{"compound": "bare Mo(110)", "system": "MoCl5 adsorbed on a full inhibitor layer of (dimethylamino)dimethyl(octyl)silane (bound by SiMe2(nOct)(NMe2) → SiC12H28N* + ½ H2; 2.6 per nm²), 1.54 nm² cell, gas at 10 Pa", "method": "transition-state theory on rev-vdW-DF2//r2SCAN+rVV10", "remark": "not checked against measurements; each molecule is taken to wait as the bound ion; the adsorbed precursor is ionized, so this holds only at about one per cell; with estimated vibrations", "log10 of the fractional coverage of physisorbed or chemisorbed intact molecules in equilibrium with the gas at 400 °C, not counting reactions": 0.0}
{"compound": "methylated amorphous SiO2 with 2.8 × 10¹⁴ Si-CH3/cm² and 1.4 × 10¹⁴ OH/cm² (SiOCH model)", "system": "bis(N,N'-diisopropylacetamidinato)manganese adsorbed on a full inhibitor layer of (dimethylamino)trimethylsilane (bound by SiMe3(NMe2) + H* → SiC3H9* + C2H7N; 0.7 per nm²), 10 Pa gas pressure, 1.45 nm² cell", "method": "transition-state theory on optB88-vdW//r2SCAN+rVV10", "remark": "not checked against measurements; one patch of a glass that a learned potential made; the slab may have a lower form; with estimated vibrations", "log10 of the fractional coverage of physisorbed or chemisorbed intact molecules in equilibrium with the gas at 250 °C, not counting reactions": -3.3}
{"compound": "bare Cu(111)", "system": "pentakis(dimethylamido)tantalum adsorbed on a full inhibitor layer of aniline (bound by aniline → C6H6N* + ½ H2; 5.4 per nm²), less one molecule per cell,, 1.48 nm² cell, gas at 10 Pa", "method": "transition-state theory on r2SCAN+rVV10", "remark": "not checked against measurements; with estimated vibrations", "log10 of the fractional coverage of physisorbed or chemisorbed intact molecules in equilibrium with the gas at 250 °C, not counting reactions": -10.2}
{"compound": "non-crystalline Si3N4 with 4.3 surface NH2 and 4.3 surface NH per square nanometer", "system": "(1,3-cyclohexadiene)(methylcyclopentadienyl)iridium adsorbed, 10 Pa gas pressure, 1.16 nm² cell", "method": "transition-state theory on rev-vdW-DF2//r2SCAN+rVV10", "remark": "not checked against measurements; one patch of a glass that a learned potential made; the slab has a lower form", "log10 of the fractional coverage of physisorbed or chemisorbed intact molecules in equilibrium with the gas at 250 °C, not counting reactions": -7.3}
{"compound": "bare Ru(0001) slab", "system": "H2O adsorbed on a full inhibitor layer of methanesulfonic acid (bound by MeSO3H → CH3SO3* + ½ H2; 5.7 per nm²), 10 Pa gas pressure, 1.57 nm² cell", "method": "transition-state theory on optB88-vdW//r2SCAN+rVV10", "remark": "r2SCAN+rVV10 missed its lab check on layers' densities and losses; the reference surface relaxed to a lower form", "log10 of the fractional coverage of physisorbed or chemisorbed intact molecules in equilibrium with the gas at 250 °C, not counting reactions": -6.1}
{"compound": "Cl-terminated monoclinic HfO2(-111) (2.3 terminal and 6.9 bridging Cl nm⁻²)", "system": "methoxo(methyl)bis(methylcyclopentadienyl)hafnium adsorbed, 10 Pa gas pressure, 1.31 nm² cell", "method": "transition-state theory on rev-vdW-DF2//r2SCAN+rVV10", "remark": "not checked against measurements; includes the strain of a crowded layer", "log10 of the fractional coverage of physisorbed or chemisorbed intact molecules in equilibrium with the gas at 250 °C, not counting reactions": -9.2}
{"compound": "bare TiN(100) slab", "system": "Mo(CO)6 adsorbed on a full inhibitor layer of trimethoxy(propyl)silane (bound by Si(nPr)(OMe)3 → SiC5H13O2* + CH3O*; 1.7 per nm²), 10 Pa gas pressure, 1.78 nm² cell", "method": "transition-state theory on r2SCAN+rVV10", "remark": "not checked against measurements; with estimated vibrations", "log10 of the fractional coverage of physisorbed or chemisorbed intact molecules in equilibrium with the gas at 250 °C, not counting reactions": -8.5}
{"compound": "amorphous Al2O3 with 7.2 OH/nm²", "system": "MoO2Cl2 adsorbed on a full inhibitor layer of butylsilane (bound by SiH3(nBu) + H* → SiC4H11* + H2; 2.7 per nm²), 10 Pa gas pressure, 1.11 nm² cell", "method": "transition-state theory on ωB97M-V//r2SCAN+rVV10", "remark": "not checked against measurements; one patch of a glass that a learned potential made; the slab has a lower form; with estimated vibrations", "log10 of the fractional coverage of physisorbed or chemisorbed intact molecules in equilibrium with the gas at 400 °C, not counting reactions": -7.8}